DFT results

m-hafnium oxide, substitutional scandium on the hafnium site neighboring a vacancy on the oxygen sublattice (Sc(Hf)–V(O)), charge 0, spin 1/2, on the O site with 3 Hf at a mean 2.08 Å, about C1 symmetry, nucleus: O with 2 Hf at 2.02 to 2.04 Å and 1 Sc at 2.12 Å, 3.65 Å from the atom with the most spin | PBEsol on HSE06 geometries | isotropic part of the ¹⁷O hyperfine tensor: -7.96 MHz | anisotropic ¹⁷O hyperfine coupling constant b (A∥ = a + 2b): -2.10 MHz | e²qQ/h for ¹⁷O: 0.77 MHz | spin density integrated over the atom's Voronoi cell: 0.034 electrons
monoclinic zirconia, substitutional manganese on the zirconium site (Mn(Zr)), charge -2, spin 5/2, about C1 symmetry, nucleus: O with 3 Zr at 2.10 to 2.21 Å and 1 Mn at 2.33 Å, 2.33 Å from the atom with the most spin | r²SCAN on HSE06 geometries (remark: in a test radical the isotropic part was over 25% off the all-electron value) | isotropic part of the ¹⁷O hyperfine tensor: -6.65 MHz | anisotropic ¹⁷O hyperfine coupling constant b (A∥ = a + 2b): -1.17 MHz
α-alumina (space group R-3c), substitutional carbon on the aluminum site neighboring substitutional gallium on the aluminum site (C(Al)–Ga(Al)), charge 0, spin 1/2, about C1 symmetry, nucleus: O with 4 Al at 1.84 to 1.97 Å, 2.57 Å from the atom with the most spin | r²SCAN on HSE06 geometries (remark: this charge is never the stable one; in a test radical the isotropic part was over 25% off the all-electron value) | isotropic part of the ¹⁷O hyperfine tensor: -7.65 MHz | anisotropic ¹⁷O hyperfine coupling constant b (A∥ = a + 2b): -2.94 MHz